Calculated properties

At the r²SCAN+rVV10 level, an N atom (in Cl3H2NTa; bonded to 2 H and Ta; accepting an H bond from N) of the adsorbed product of the step N-TaCl4* + NH2 → N-TaCl3(NH2)* + Cl (earlier: TaCl5 binds at N-H and loses Cl as HCl) on θ-TaN(0001), with a full layer of NH in the places of the next N (surface concentration Γ = 1.12 nm⁻²) (remark: an idealized termination; the product may have lower forms) shows a bond length N-H of 1.01 Å, a bond length N-Ta of 2.01 Å, a hydrogen-bond length from H to its acceptor (accepted from N) of 1.99 Å and a height above the adsorbate-free surface's top heavy atom of 2.7 Å.